First-principles data

ZnHf₂Ge₂As₂ (space group P4̄m2) was studied in DFT (r2SCAN), where its crystallographic density D_x equals 9.12 g/cc, its E_coh equals 4.58 eV per atom and its density of states at the Fermi energy equals 0.17 per eV per atom.

Within r2SCAN+U, MnCu₂Gd₂La₂O₁₀ (space group P2₁/c) is found to have a crystallographic density D_x of 7.42 g/cc.

VCrPb₂O₇F (space group P2₁) was studied in r2SCAN+U, where its crystallographic density D_x equals 5.90 g/cc and its energy above the convex hull of competing phases equals 8 meV per atom.

Al₂Fe₂Sb₂O₉ (space group Pbam) was studied in r2SCAN+U, where its crystallographic density D_x equals 4.93 g/cc and its energy above the convex hull of competing phases equals 20 meV per atom.